According to optB86b-vdW on r2SCAN geometries, In solute in hafnium monocarbide (HfC) in Fm-3m (rich limits set by the pure elements or spontaneous vacancies, ignoring other compounds) (remark: the same calculation in r2SCAN missed its lab check; this route is in doubt) has an activation energy for Hf-vacancy-mediated diffusion at equilibrium under Hf-rich conditions, referenced to the most stable site of 12.20 eV and an equilibrium activation energy for diffusion by the Hf vacancy mechanism, relative to its most stable site (C-rich limit) of 10.22 eV.

According to r²SCAN, V solute in hafnium diboride (HfB2) in P6/mmm (rich limits set by the pure elements or spontaneous vacancies, ignoring other compounds) (remark: this method missed its lab check; may not be converged with the cell's size; this route is in doubt) has an activation energy for Hf-vacancy-mediated diffusion at equilibrium under Hf-rich conditions, referenced to the most stable site of 10.36 eV and an equilibrium activation energy for diffusion by the Hf vacancy mechanism, relative to its most stable site (B-rich limit) of 7.15 eV.